Calculated properties

r2SCAN molecular dynamics run on F-modified a-HfO2 (O → 2 F, 5.0 per nm²), initially bare, recoil ejection of HfF5 from the surface, outward normal recoil on the HfF5 moiety as a whole, bridging ligands shared with neighbours included, surface coordination 1 Hf-F/4 F-Hf, Hf 1.87 Å down from the highest atom, 1.19 nm² surface cell, 0 K, 13.05 eV, one trajectory (remark: a learned potential made the glass) finished: HfF5 center-of-mass kinetic energy along the surface normal at 17.03 fs = 11.07 eV, HfF5 center-of-mass kinetic energy along the surface normal at 38.03 fs = 8.35 eV, HfF5 center-of-mass kinetic energy along the surface normal at 59.03 fs = 6.99 eV, HfF5 center-of-mass kinetic energy along the surface normal at 82.43 fs = 6.26 eV, HfF5 center-of-mass kinetic energy along the surface normal at 106.57 fs = 5.65 eV, HfF5 center-of-mass kinetic energy along the surface normal at 130.6 fs = 5.22 eV